crystal & symmetry & case & theory & remark & result \\
\hline
gaseous Si(NMe2)3(NEt2) & - & - & PBE0-D3(BJ) & - & shortest Si-N distance, centre to ligand 1.722 Å; longest silicon-nitrogen distance from centre to ligand 1.725 Å; intrinsic atomic orbital charge on the central Si 1.48 e; Bader partial charge on the Si centre 3.15 e \\
isolated system of one neutral boron atom and one neutral hafnium atom & - & minimum-energy electronic state among those found & scalar-relativistic r²SCAN & - & energy of the HOMO with the atoms 0.45 Å apart -4.09 eV; energy of the HOMO with the atoms 0.5 Å apart -3.53 eV; energy of the HOMO with the atoms 0.6 Å apart -2.80 eV; energy of the HOMO with the atoms 0.7 Å apart -2.45 eV; energy of the HOMO with the atoms 0.8 Å apart -2.32 eV; energy of the HOMO with the atoms 0.9 Å apart -3.41 eV \\
hexagonal MoSi$_2$(10$\bar{1}$1) surface reaction MoO(OH)(ad) + H(ad) → MoO(ad) + H$_2$O(ad) (Si termination) & - & - & r²SCAN+rVV10//rev-vdW-DF2 & this method puts whole depositions too far uphill & reaction energy at infinite separation of the adsorbed species 1.61 eV \\
amorphous Al$_2$O$_3$ with 7.2 OH/nm² & - & reaction [C4H10O3P]* + Ru(tmm)(CO)3 → [C4H10O3P]Ru(tmm)(CO)2* + CO (Ru(tmm)(CO)3 = tricarbonyl(trimethylenemethane)ruthenium) at a full inhibitor layer of butylphosphonic acid (bound by BuPO3H2 + OH* → PC4H10O3* + H2O; 5.4 per nm²), A = 1.11 nm², P = 10 Pa & transition-state theory on ωB97M-V//r²SCAN+rVV10 & not checked against measurements; from a constrained structure, not a true saddle; one patch of a glass that a learned potential made; the reference layer relaxed to a lower form; the slab has a lower form; with estimated vibrations & activation energy for reaction out of the adsorbed state from the Arrhenius equation at 250 °C 3.54 eV; log10 of the rate constant from the adsorbed state in s⁻¹ at 250 °C -22.1; log10 of the reactive sticking coefficient at 250 °C -34.8 \\
pristine Mo(110) & - & reaction Hthd → thd* + H* (by O-H scission; Hthd = 2,2,6,6-tetramethyl-3,5-heptanedione (enol)), A = 1.54 nm², P = 10 Pa & transition-state theory on optB88-vdW//r²SCAN+rVV10 & r2SCAN+rVV10 missed its lab check on sticking probabilities & activation energy for reaction out of the adsorbed state from the Arrhenius equation at 250 °C 0.45 eV; log10 of the rate constant from the adsorbed state in s⁻¹ at 250 °C 8.8; log10(k_−1/s⁻¹) for the reverse step at 250 °C -4.9; log10 of the reactive sticking coefficient at 250 °C 0.0 \\
ZrSiO$_4$ in the amorphous state & - & one He atom & r²SCAN on r²SCAN+rVV10 geometries & not checked against measurements; a learned potential made the glass & dissolution energy at the most favourable site (referenced to the free gas, negative for binding, 5-cell median) 0.06 eV \\
bare W(110) & - & (cyclopentadienyl)tris(dimethylamido)hafnium adsorbed on a full inhibitor layer of (dimethylamino)trimethylsilane (bound by SiMe3(NMe2) → SiC5H14N* + ½ H2; 2.0 per nm²), 1.48 nm² cell, gas at 10 Pa & transition-state theory on rev-vdW-DF2//r²SCAN+rVV10 & not checked against measurements; with estimated vibrations & base-10 logarithm of the equilibrium fractional coverage of the intact adsorbate at 250 °C, without reactions -10.3 \\
reaction Ti(CH3C(CH3)O)* → Ti* + CH3C(CH3)O* on Si-terminated C49-TiSi2(021) (axes a < c < b) & - & - & harmonic transition-state theory on optB88-vdW//rev-vdW-DF2 & the same calculation in rev-vdW-DF2 missed its lab check on barriers; the saddle has no imaginary mode on a rigid slab & lg(k$_{fwd}$/s⁻¹) at 200 °C -1.6; lg(k$_{fwd}$/s⁻¹) at 300 °C 0.8; lg(k$_{fwd}$/s⁻¹) at 400 °C 2.5 \\
gas-phase dissociative electron attachment e⁻ + SnEt3 → SnEt2⁻ + C2H5 & - & - & B2GP-PLYP-D3(BJ)//ωB97X-D3(BJ) & not checked against measurements & thermodynamic energy threshold E$_{thr}$ at 0 K 0.67 eV \\
adsorbed AlFI on Al/Ni-terminated NiAl(110) & - & - & optB88-vdW//rev-vdW-DF2 & the same calculation in rev-vdW-DF2 missed its lab check & E$_f$ (vs. Al(s), HF(g), HI(g), H$_2$(g)) -3.90 eV \\
LiSrGe$_2$ & Pnma & relaxed using the r2SCAN functional, b the shortest axis and c the longest & DFT-r2SCAN & - & G/A (ballistic) across (111) 0.272 ×10¹⁵ S/m² \\
the gas-phase dissociative ionization e⁻ + PbCl → Pb⁺ + Cl + 2 e⁻ & - & - & CCSD(T)//ωB97X-D3(BJ) & not checked against measurements & thermodynamic energy threshold E$_{thr}$ at 0 K 10.21 eV \\
Si in place of one Co atom in the top plane of the Co/Si-terminated CoSi2(110) surface & - & - & BEEF-vdW on rescaled rev-vdW-DF2 geometries & the same calculation in rev-vdW-DF2 missed its lab check on pure metals & reaction energy for substituting Si for Co, consuming solid Si and forming ferromagnetic solid Co 0.65 eV; seg. energy (ref. like site at depth 3.8 Å, negative favors this site) -1.22 eV \\
pristine (010) facet of Pnma NiSi (smallest lattice constant b) & - & surface Ni atom (bonded to 4 Si, and to Cl and W of the adsorbate; 0.4 Å above the adsorbate-free surface's top heavy atom) beside reacted WCl6 (split into Cl4W (on Ni and Si) and 2 × Cl (on Si)), θ = 0.89 nm⁻² & PBEsol ΔSCF on r²SCAN+rVV10 geometries & its lab check passed, but had no case like this; the thin slab distorts; the surface is metastable, as it has a lower form; other products may be lower & ΔBE(Ni 2p3/2) vs. the substrate peak -0.67 eV \\
amorphous In-Zn oxide (In:Zn = 1:1) & - & O atom (bonded to 4 In; 3.87 Å from the defect) at an O vacancy (charge 0; the missing O was bonded to 3 In; nearest metals In at 1.8 Å, In at 1.9 Å, In at 2.7 Å, Zn at 3.0 Å and Zn at 3.3 Å) & DFT-r2SCAN & such values missed their lab check; a learned potential made the glass & ¹⁷O QCC (C_Q) 1.19 MHz; quadrupolar asymmetry 0.60 \\
gaseous Mo(C6H6)(CO)⁻ & - & doublet, anion of: (benzene)(carbonyl)molybdenum & PBE0-D3(BJ)//ωB97X-D3(BJ) & - & ΔE$_{el}$(doublet → quartet) 0.21 eV \\
Br adatom overlayer on Hf/N-terminated HfN(100) & - & 1.03 nm² surface supercell & harmonic free energies on r²SCAN+rVV10//rev-vdW-DF2 & not checked against measurements; rough, and ignores reactions & θ$_{eq}$ at 200 °C and 10 Pa Br$_2$ 8.8 per nm²; θ$_{eq}$ at 300 °C and 10 Pa Br$_2$ 8.8 per nm²; θ$_{eq}$ at 400 °C and 10 Pa Br$_2$ 8.8 per nm² \\
loss of H⁺ from [TeOF(OH)$_4$]⁻ to give [TeO$_2$F(OH)$_3$]²⁻ in aqueous solution & - & - & LC-ωPBE-D3(BJ)/SMD//B3LYP-D4 with no outer waters and a literature proton hydration energy & the same calculation in ωB97M-V/SMD missed its lab check; the method's mean absolute error on like measurements is 4.1 log units & ionisation constant pKa at 25 °C 16.0 \\
LuAu$_2$ & I4/mmm & DFT-r2SCAN optimised crystal structure & DFT-HSE06 & - & G/A (ballistic) across (001) 0.461 ×10¹⁵ S/m²; G/A (ballistic) across (100) 0.438 ×10¹⁵ S/m²; G/A (ballistic) across (110) 0.472 ×10¹⁵ S/m²; G/A (ballistic) across (101) 0.460 ×10¹⁵ S/m²; G/A (ballistic) across (111) 0.469 ×10¹⁵ S/m² \\
gas-phase reaction TiCl3(NHtBu) → TiCl3(NH2) + Me2C=CH2 & - & - & PBE0-D3(BJ) & not checked against measurements & ΔH$_{rxn}$ at 298 K 89.8 kJ/mol; reaction entropy at 298 K and 1 bar 193 J/(mol K) \\
cubic yttrium(III) oxide & Ia$\bar{3}$ & point defect Si$_\text{Y}$, charge -1, C1 symmetry, local vibrational mode: the highest of 3 & HSE06 at r²SCAN's lattice & its lab check passed, but had no case like this & vibrational frequency in the harmonic approximation 762 cm⁻¹ \\
low-density amorphous structure of InGaZnO$_4$ at 5.24 grams per cubic centimetre & - & In atom (neighbours O at 2.02, 2.16, 2.20 and 2.38 Å; nearest metal In at 3.11 Å; 2.03 Å from the defect) with the most spin in its sphere at an O vacancy (charge +1; the missing O was bonded to 3 In and 1 Zn; nearest metals In at 1.6 Å, In at 2.0 Å, In at 2.8 Å, Zn at 2.8 Å and Zn at 3.3 Å) & LAK on r²SCAN geometries & not checked against measurements; a learned potential made the glass; the isotropic part lacks core polarization; this form is never the stable one in HSE06 & A$_{iso}$(¹¹⁵In) 1770 MHz; principal hyperfine parameter A$_{ii}$ of ¹¹⁵In (smallest in magnitude) 1698 MHz; ¹¹⁵In hyperfine coupling tensor principal component (intermediate in magnitude) 1702 MHz; principal ¹¹⁵In hyperfine coupling constant of greatest magnitude 1908 MHz \\
bare Co(0001) surface & - & C atom (in C2H5S; bonded to 2 H, C and S) of reacted EtSH (split into C2H5S (on Co) and H (on Co)), θ = 1.19 nm⁻² & PBEsol ΔSCF on r²SCAN+rVV10 geometries & not checked against measurements; other products may be lower & core-level C 1s binding-energy shift (relative to C bonded to 2 H, C and S in gaseous EtSH, after adding the adsorbate-free surface's work function) -1.62 eV \\
sp²-bonded amorphous BN & - & one Ne atom, in one cell's bottleneck window, ringed by 6 boron and 6 nitrogen atoms, centered 1.88 Å from the nearest atom of the unperturbed matrix, closest approach 2.17 Å between neon and boron & r²SCAN+rVV10 & the glass is a bond-switching model & length of the jump through the saddle point 4.7 Å; maximum displacement of any glass atom between the initial and final states of the hop 0.3 Å; E$_m$ of that single hop from its higher-energy site (coarser settings) 1.43 eV; single-hop migration barrier from the deeper site (coarser settings) 2.77 eV \\